We ran r2SCANh on Gd3NSe3 (Pnma, orthorhombic) and found that its electronic band gap (r2SCANh hybrid meta-GGA) is 1.96 eV and its offset of the lowest direct bandgap above the fundamental bandgap with the r2SCANh hybrid functional is 0.00 eV.
When orthoferrite SmFeO3 (Pnma) is calculated with r2SCANh (remark: 4f levels left out), the electronic band gap (r2SCANh hybrid meta-GGA) is 3.06 eV and the offset of the lowest direct bandgap above the fundamental bandgap with the r2SCANh hybrid functional is 0.00 eV. In the lab, it shows an optical gap of 2.06 eV.
We ran r2SCANh on tetragonal spinel manganese orthotitanate and found that its electronic band gap (r2SCANh hybrid meta-GGA) is 2.29 eV and its offset of the lowest direct bandgap above the fundamental bandgap with the r2SCANh hybrid functional is 0.09 eV.
We ran r2SCANh on potassium ferrate(V) (Pnma, orthorhombic) and found that its electronic band gap (r2SCANh hybrid meta-GGA) is 1.62 eV.
When copper(II) metavanadate (P-1, triclinic) is calculated with r2SCANh, the electronic band gap (r2SCANh hybrid meta-GGA) is 2.80 eV and the offset of the lowest direct bandgap above the fundamental bandgap with the r2SCANh hybrid functional is 0.11 eV.
When cobalt(II) chromate (Cmcm, orthorhombic) is calculated with r2SCANh, the electronic band gap (r2SCANh hybrid meta-GGA) is 2.08 eV and the offset of the lowest direct bandgap above the fundamental bandgap with the r2SCANh hybrid functional is 0.00 eV.
We ran r2SCANh on MgV2O5 (Cmcm, orthorhombic) and found that its electronic band gap (r2SCANh hybrid meta-GGA) is 3.07 eV and its offset of the lowest direct bandgap above the fundamental bandgap with the r2SCANh hybrid functional is 0.03 eV.
We ran r2SCANh on CsVI3 (P63/mmc) and found that its electronic band gap (r2SCANh hybrid meta-GGA) is 3.36 eV and its offset of the lowest direct bandgap above the fundamental bandgap with the r2SCANh hybrid functional is 0.02 eV.
We ran r2SCANh on BaPbMnS4 (Fdd2, orthorhombic) and found that its electronic band gap (r2SCANh hybrid meta-GGA) is 1.81 eV and its offset of the lowest direct bandgap above the fundamental bandgap with the r2SCANh hybrid functional is 0.00 eV.
We ran r2SCANh on Mg4VO5 (C2/m, monoclinic) and found that its electronic band gap (r2SCANh hybrid meta-GGA) is 3.20 eV and its offset of the lowest direct bandgap above the fundamental bandgap with the r2SCANh hybrid functional is 0.09 eV.
When Mg8V5O16 (P1) is calculated with r2SCANh, the electronic band gap (r2SCANh hybrid meta-GGA) is 1.38 eV and the offset of the lowest direct bandgap above the fundamental bandgap with the r2SCANh hybrid functional is 0.00 eV.